When Hf(NMe2)4 adsorbed on bare monoclinic HfO2(001) (0.95 intact molecules per nm²) is calculated with RPA@PBEsol//r2SCAN+rVV10 (remark: not checked against measurements; partly dissociated, with a bond stretched by over 18%; the clean slab may have lower forms), the adsorbate binding energy Eb (more negative = stronger binding) is -4.91 eV.
We ran LAK + Landauer transport on C at an interstitial position in the asymmetric Σ33 interface between (2̄ 1̄3 5)- and (3̄ 3̄ 2)-faced bcc Mo grains, 33.6° misorientation (site ranked 48 of 76 by stability with a machine-learned interatomic potential (1 = most stable), 0.72 solute atoms/nm²) (remark: the same calculation in r2SCAN missed its lab check on pure metals' clean boundaries) and found that its added area-specific resistance vs. the undoped boundary is 0.083 fΩ m², its resistance-area product is 0.970 fΩ m², its mean probability of electron backscattering into the (2̄ 1̄3 5) grain for incidence from that grain is 53.4 %, its mean probability of electron backscattering into the (3̄ 3̄ 2) grain for incidence from that grain is 53.0 % and its area-normalised Landauer conductance, G/A is 0.5488 ×10¹⁵ S/m².